Calculated properties

Within a mean-field microkinetic model on optB88-vdW//rev-vdW-DF2 (worse than guessing on published processes), thermal ALD of NiSi on Ni/Si-terminated NiSi(010) (axes b < a < c) from Ni(CH2CHCH2)Cp, then Si2Cl6, then H2 (doses: 10 Pa for 2 s then 100 Pa for 10 s then 100 Pa for 10 s, with 5 s purges) (remark: this model missed its lab check; growth from the precursor alone may be false; the precursor already loosens a ligand as it lands; the model has no sink for the precursor's carbon, so any that stays limits growth; saturation is unsure, as dense layers rebuild the surface; self-limited growth, off the film's composition, with solid C favoured; not yet steady) is found to have a net Ni growth per cycle (200 °C) of 0.37 atoms/nm² and a net Si growth per cycle (200 °C) of 0.00 atoms/nm².